[r2SCAN+rVV10 with HSE06 band edges] Im-3m Fe(111) on P-3m1 CaO2H2(0001) (remark: this method failed a lab check: a barrier's change between two metals on one substrate): n-type SBH = 1.98 eV, p-type SBH = 4.16 eV
[r2SCAN+rVV10 with HSE06 band edges] trigonal TiTe2(0001)/cubic KCl(100) Schottky contact (remark: this method failed a lab check: a barrier's change between two metals on one substrate): n-type SBH = 4.03 eV, p-type SBH = 2.56 eV
[r2SCAN+rVV10 with HSE06 band edges] Ti(11-20) contact to 1L MoSi2N4 (remark: this method failed a lab check: a barrier's change between two contacts, against spectra): n-type SBH = -0.0549 eV, p-type SBH = 2.43 eV
[r2SCAN+rVV10 with HSE06 band edges] Cmce Ga(111) on R3m GeTe(11-20) (remark: this method failed a lab check: a barrier's change between two metals on one substrate): n-type SBH = 0.508 eV
[r2SCAN+rVV10 with HSE06 band edges] Pm-3m BaMoO3(100) on Fm-3m Li3Sb(100), fit 2 (remark: this method failed a lab check: a barrier's change between two metals on one substrate): n-type SBH = 1.02 eV, p-type SBH = 0.00810 eV
[r2SCAN+rVV10 with HSE06 band edges] Zn(0001) on an Al2O3(0001) (corundum type) substrate: n-type SBH = 5.14 eV
[r2SCAN+rVV10 with HSE06 band edges] α-Al(111)/tetragonal ZnF2(101) Schottky contact (remark: this method failed a lab check: a barrier's change between two metals on one substrate): n-type SBH = 1.32 eV, p-type SBH = 4.83 eV
[r2SCAN+rVV10 with HSE06 band edges] Cmce Ga(111) on Fm-3m LiH(100) (remark: this method failed a lab check: a barrier's change between two metals on one substrate): n-type SBH = 1.58 eV, p-type SBH = 2.38 eV
[r2SCAN with HSE06 band edges] BP(110) contacted by Yb (remark: this method failed a lab check: a barrier's change between two contacts on one III–V crystal; this method failed a lab check: a barrier's change between two nitrides or other such compounds on Si or Ge): n-type SBH = 1.28 eV, p-type SBH = 0.671 eV
[r2SCAN+rVV10 with HSE06 band edges] hexagonal Ru(10-10)/cubic BaSnO3(100) Schottky contact (remark: this method failed a lab check: a barrier's change between two metals on one substrate): n-type SBH = -0.119 eV, p-type SBH = 2.70 eV
[r2SCAN with hybrid band edges] interface between Lu0.7Al0.3O1.5 and 4H-SiC (remark: a learned potential made the glass; this method failed a lab check: barrier for electrons): CBM of Lu0.7Al0.3O1.5 relative to 4H-SiC = 0.571 eV
[r2SCAN with HSE06 band edges] ZnS(110) contacted by TiC (remark: this method failed a lab check: a barrier's change between two contacts on one III–V crystal; this method failed a lab check: a barrier's change between two nitrides or other such compounds on Si or Ge): n-type SBH = 1.28 eV, p-type SBH = 2.08 eV
[r2SCAN+rVV10 with HSE06 band edges] D019 Ti3Al(10-10)/cubic BAs(110) Schottky contact (remark: this method failed a lab check: a barrier's change between two metals on one substrate): n-type SBH = 0.875 eV, p-type SBH = 0.879 eV
[r2SCAN+rVV10 with HSE06 band edges] Fm-3m Ag(100) on Fm-3m NaCl(100) (remark: this method failed a lab check: a barrier's change between two metals on one substrate): n-type SBH = 2.41 eV, p-type SBH = 4.27 eV [observed: Ag on NaCl: Schottky barrier for electrons 4.3 eV (single crystal, evaporated Ag contact, photoelectric threshold and Fowler analysis, internal photoemission)]
[r2SCAN+rVV10 with HSE06 band edges] I4/mmm In(101) on P-3m1 HfS2(0001) (remark: this method failed a lab check: a barrier's change between two metals on one substrate): n-type SBH = 0.249 eV, p-type SBH = 1.60 eV
[r2SCAN+rVV10 with HSE06 band edges] tetragonal TaTe4(110)/cubic NaCl(110) Schottky contact, lattice match 2 (remark: this method failed a lab check: a barrier's change between two metals on one substrate): n-type SBH = 2.99 eV, p-type SBH = 3.69 eV
[r2SCAN+rVV10 with HSE06 band edges] Fm-3m Ag(111) on P-3m1 MgI2(0001), fit 2 (remark: this method failed a lab check: a barrier's change between two metals on one substrate): n-type SBH = 1.06 eV, p-type SBH = 3.08 eV
[r2SCAN+rVV10 with HSE06 band edges] Pm-3m TiIr3(110) on Pnma CaZrO3(100) (remark: this method failed a lab check: a barrier's change between two metals on one substrate): n-type SBH = 2.10 eV, p-type SBH = 3.53 eV
[r2SCAN+rVV10 with HSE06 band edges] Im-3m Mo(110) on P2/c YTaO4(010) (remark: this method failed a lab check: a barrier's change between two metals on one substrate): n-type SBH = 0.647 eV, p-type SBH = 4.99 eV
[r2SCAN+rVV10 with HSE06 band edges] Cmcm ZrGe2(001) on Fm-3m LiBr(100), fit 2 (remark: this method failed a lab check: a barrier's change between two metals on one substrate): n-type SBH = 2.91 eV, p-type SBH = 3.22 eV
[r2SCAN+rVV10 with HSE06 band edges] hexagonal BaAg5(0001)/cubic CaSe(100) Schottky contact (remark: this method failed a lab check: a barrier's change between two metals on one substrate): n-type SBH = 0.730 eV, p-type SBH = 2.12 eV
[r2SCAN+rVV10 with HSE06 band edges] C49 ZrSi2(010)/4H SiC(11-20) Schottky contact (remark: this method failed a lab check: a barrier's change between two metals on one substrate): n-type SBH = 1.14 eV, p-type SBH = 2.00 eV
[r2SCAN+rVV10 with HSE06 band edges] Mg(0001) contact to 1L TiS3 (remark: the sheet didn't stay whole; this method failed a lab check: a barrier's change between two contacts, against spectra): n-type SBH = -0.0699 eV, p-type SBH = 1.19 eV
[r2SCAN+rVV10 with HSE06 band edges] monolayer GaS on NbSe2 (remark: this method failed a lab check: a barrier's change between two contacts, against spectra): n-type SBH = 2.02 eV, p-type SBH = 1.25 eV